First-principles data

When a substitutional vanadium impurity at the W site in SrWGaO$_5$ (C2/c) (sublattice concentration 1/4) is calculated with GGA-PBEsol, the substitution energy E$_{sub}$ is -1.84 eV.
We ran r²SCAN on NbW$_2$(0001) surface (P$\bar{3}$m1) (11.0 Å slab) and found that its surface energy per unit area is 3.19 J m-2.